Computed values

low-density amorphous InGaZnO4 (5.53 g/cm³), O atom (neighbours Ga at 1.93 Å (which has 4 O), Ga at 1.96 Å (4 O), Ga at 1.97 Å (4 O), Ga at 2.13 Å (5 O); 2.21 Å from the defect) at an O vacancy (charge +2; the missing O was bonded to 2 Ga and 1 Zn; nearest metals Ga at 1.8 Å, Zn at 2.0 Å, Ga at 2.1 Å, Ga at 3.3 Å and Ga at 3.7 Å) by r2SCAN ΔSCF (remark: not checked against measurements; a learned potential made the glass; without the cell's charged background, about 0.2 eV higher per unit of positive charge) → O 1s core-level shift (CLS) from the mean O binding energy in the pristine film 1.53 eV